Computed values

According to PET-OMat-S (machine-learned potential), GdCu2In (Fm-3m) (remark: without LO-TO splitting) has a highest phonon wavenumber at q = 0 (without LO–TO splitting) of 153 cm-1.